Computed values

| Compound | Case | Theory | Remark | Base-10 logarithm of the binding constant K at 25 °C |
|---|---|---|---|---|
| the aqueous equilibrium [Ce(H2O)9]⁴⁺ + C5H7O2⁻ ⇌ [Ce(C5H7O2)(H2O)6]³⁺ + 3 H2O | ligand, in any protonation state: acetylacetonate | r2SCAN-D4/SMD//B3LYP-D4 with no outer waters | the same calculation in ωB97M-V/SMD missed its lab check; the method's mean absolute error on like measurements is 10.1 log units | 28.8 |